Calculated properties

According to HSE06@PBE, Ge1 O4 Sn1 [I-4m2, tetragonal] (+2.4% uniaxial strain along [001]) has a calculated lowest direct band-gap energy E_dir of 3.004 eV.